amorphous InGaZnO4, O atom (bonded to 1 In, 1 Ga and 2 Zn; 3.21 Å from the defect) at an O vacancy holding one H (charge -1; as H on metal; the missing O was bonded to 1 In and 2 Ga; nearest metals Ga at 1.5 Å, Zn at 1.6 Å, Zn at 2.3 Å, Ga at 2.5 Å and Ga at 3.0 Å); r²SCAN (remark: such values missed their lab check; a learned potential made the glass; metals trap two of the electrons, and in HSE06 such forms are almost never as stable as charge +1); quadrupole coupling C_Q of ¹⁷O: -1.58 MHz; field-gradient asymmetry η: 0.15